Simulation summary

With DFT-r2SCAN, we obtain for orthorhombic BaP10(011) (space group Cmc21, No. 36) (terminated by 2 P, with 2 P and Ba beneath, from the bulk band edges) an ionization potential (IP) of 4.99 eV.
Calculations on a dilute Cu solute in tetragonal ZrFe4P2 (space group P42/mnm, No. 136) with DFT-r2SCAN (remark: it replaces Fe) yield an enthalpy of solution at saturation of 0.39 eV and a misfit volume ΔV of 0.0 Å³ per solute atom.